Compound, Symmetry, Functional, Remark, Structural energy difference relative to the Pbcn form [meV per atom]
fluorite TiO2, Fm-3m, RPA@r2SCAN, -, 259.2
CSe2, "Pa-3, #205", MS0, doubtful: it includes the strain energy of another functional's geometry, -6.96
rutile SnO2, P42/mnm, MS-B86bl, -, -20.13